{"compound": "nickel zinc silicide (Ni14ZnSi)", "space_group": "I4/mmm, #139", "method": "r2SCAN", "largest atomic moment [μB]": 0.83, "magnetisation [T]": 0.55, "size of the spin polarisation at Fermi level [%]": 67, "lead of parallel spins over the best other order [meV per magnetic atom]": 51}
{"compound": "titanium vanadium nitride (TiV2N)", "space_group": "P4/nmm, #129", "method": "r2SCAN", "largest atomic moment [μB]": 0.92, "magnetisation [T]": 0.00, "size of the spin polarisation at Fermi level [%]": 0.00, "lead of parallel spins over the best other order [meV per magnetic atom]": -34}
{"compound": "Ba2NiRh intermetallic", "space_group": "R3m, #160", "method": "r2SCAN+rVV10", "remark": "the magnetic order is undecided", "largest atomic moment [μB]": 0.08, "magnetisation [T]": 0.06, "size of the spin polarisation at Fermi level [%]": 44}
{"compound": "WSi8As7S8", "space_group": "P1, #1", "method": "r2SCAN+rVV10", "largest atomic moment [μB]": 1.55, "magnetisation [T]": 0.00, "lead of parallel spins over the best other order [meV per magnetic atom]": -16}
{"compound": "iron boride (Fe5B2)", "space_group": "Cmmm, #65", "method": "r2SCAN", "largest atomic moment [μB]": 2.84, "magnetisation [T]": 2.09, "size of the spin polarisation at Fermi level [%]": 9, "lead of parallel spins over the best other order [meV per magnetic atom]": 32}
{"compound": "strontium magnesium nickel oxide (Sr7Mg16NiO24)", "space_group": "P1, #1", "method": "PBE0", "remark": "the magnetic order is undecided", "largest atomic moment [μB]": 1.61, "magnetisation [T]": 0.04}
{"compound": "cobalt zinc gallium germanide (Co8Zn4Ga3Ge)", "space_group": "C2/m, #12", "method": "r2SCAN", "largest atomic moment [μB]": 1.13, "magnetisation [T]": 0.00, "size of the spin polarisation at Fermi level [%]": 0.00}
{"compound": "barium bismuth titanium oxide (Ba7BiTi20O36)", "space_group": "P1, #1", "method": "r2SCAN+U", "remark": "the magnetic order is undecided", "largest atomic moment [μB]": 0.69, "magnetisation [T]": 0.01}
{"compound": "iron cobalt phosphide (FeCoP)", "space_group": "Pnma, #62", "method": "r2SCAN", "largest atomic moment [μB]": 2.15, "magnetisation [T]": 0.78, "size of the spin polarisation at Fermi level [%]": 42, "lead of parallel spins over the best other order [meV per magnetic atom]": 33}
{"compound": "RhTi7Si8O28", "space_group": "C2", "method": "r2SCAN+U", "remark": "the magnetic order is undecided", "largest atomic moment [μB]": 0.73, "magnetisation [T]": 0.02, "lead of parallel spins over the best other order [meV per magnetic atom]": -7}
{"compound": "manganese zirconium oxide (MnZr7O16)", "space_group": "P1, #1", "method": "r2SCAN", "remark": "the magnetic order is undecided", "largest atomic moment [μB]": 2.51, "magnetisation [T]": 0.13, "lead of parallel spins over the best other order [meV per magnetic atom]": 0.0}
{"compound": "K24Ag7LaF48", "space_group": "P-1", "method": "r2SCAN", "remark": "the magnetic order is undecided", "largest atomic moment [μB]": 0.95, "magnetisation [T]": 0.05, "lead of parallel spins over the best other order [meV per magnetic atom]": -1}